Compound & System & Functional & Remark & Result \\
\hline
initially clean Ru(0001) surface with H at a coverage of 5.3 × 10¹⁴ cm⁻² & recoil ejection of H from the surface, T = 0 K, cell area A = 0.76 nm², E$_{recoil}$ = 3.034 eV, outward and ⊥ surface, outermost H bound to 3 substrate Ru atoms, single trajectory & r²SCAN molecular dynamics & - & F$_{restoring}$ on H at t = 2.3 fs 1.80 eV/Å; F$_{restoring}$ on H at t = 5.06 fs 2.03 eV/Å; F$_{restoring}$ on H at t = 9.04 fs 0.99 eV/Å; F$_{restoring}$ on H at t = 14.02 fs 0.42 eV/Å \\
rearranged form of amorphous Si3N4 with F and NH & recoil ejection of H from the surface, kick along the outward normal to the H atom, which has 1 H-N bond to the surface and is outermost, 1.16 nm² cell at 0 K, one trajectory after a recoil of 5.804 eV & r²SCAN molecular dynamics & a learned potential made the glass & F$_{restoring}$ on H at t = 1.71 fs 5.27 eV/Å; F$_{restoring}$ on H at t = 4 fs 4.49 eV/Å; F$_{restoring}$ on H at t = 9.06 fs 0.34 eV/Å; F$_{restoring}$ on H at t = 15.49 fs -0.02 eV/Å; F$_{restoring}$ on H at t = 22.61 fs 0.01 eV/Å \\
α-cristobalite SiO2(101) with 4.9 Si-H per nm² & recoil ejection of H from the surface, kick along the outward normal to the H atom, which has 1 H-Si bond to the surface and is outermost, 1.63 nm² cell at 0 K, one trajectory after a recoil of 4.518 eV & r²SCAN molecular dynamics & - & F$_{restoring}$ on H at t = 1.93 fs 3.43 eV/Å; F$_{restoring}$ on H at t = 4.42 fs 2.96 eV/Å; F$_{restoring}$ on H at t = 8.16 fs 1.00 eV/Å; F$_{restoring}$ on H at t = 13.55 fs 0.42 eV/Å \\